trigonal Rb3LiZn2F9 (P-3m1) | HSE06 | calculated band gap 0.00 eV
monoclinic PdAuTe4 (C2/m) | r2SCAN+rVV10 | main component V_zz of the EFG tensor at Pd 1.27 ×10²¹ V/m² | Pd-site field-gradient asymmetry parameter 0.27 | magnitude of C_Q(Pd) 20.2 MHz | highest NQR transition frequency for Pd 5.97 MHz